DFT results

When orthorhombic ScNbB$_{3}$ in Cmcm is calculated with r²SCAN, the elastic constant (C11) is 428 GPa, the elastic constant (C12) is 110 GPa, the elastic constant (C13) is 110 GPa, the elastic constant (C22) is 526 GPa, the elastic constant (C23) is 69.5 GPa and the elastic constant (C33) is 541 GPa.
When tetragonal Fe$_{4}$Co in I4/m is calculated with r²SCAN, the elastic constant (C16) is 22.2 GPa.
When monoclinic IrPt$_{3}$Sn$_{4}$ in P2/m is calculated with r²SCAN, the elastic constant (C44) is 29.5 GPa, the elastic constant (C55) is 71.2 GPa, the elastic constant (C66) is 72.3 GPa, the elastic constant (C15) is 0.6 GPa, the elastic constant (C25) is 2.5 GPa and the elastic constant (C35) is -1.3 GPa.
When Heusler LiPd2Ge in Fm-3m is calculated with r²SCAN, the elastic constant (C11) is 148 GPa, the elastic constant (C12) is 129 GPa and the elastic constant (C44) is 71.6 GPa.